DFT results

We ran r²SCAN+rVV10 on rock-salt PaAs(100)/monoclinic CuAl(001) and found that its work of separation per unit area is 2.01 J m⁻², its closest atomic contact across the interface is 2.53 Å and its contact potential difference Φ(PaAs) − Φ(CuAl) is -1.16 eV.
When wurtzite-derived Mg2PN3(100) covered by cubic MgAg(110) is calculated with r²SCAN+rVV10 with HSE06 band edges (remark: this method failed a lab check: a barrier's change between two metals on one substrate), the n-type SBH is 3.17 eV and the p-type SBH is 1.98 eV.